DFT results

r2SCAN+D3(BJ) predicts that ZB gallium arsenide (under +0.75% shear between [110] and [001]) has an E$_{strained}$ − E$_{unstrained}$ of 0.214 meV/atom and a shearing stress (τ) of 0.455 GPa.
SevenNet-0 (machine-learned potential) predicts that MnP-type platinum monogermanide (Pnma) (+1.5% (100) biaxial strain, out-of-plane dimension fixed) has an E$_{strained}$ − E$_{unstrained}$ of 5.625 meV/atom and a mean biaxial stress (tension positive) of 3.361 GPa.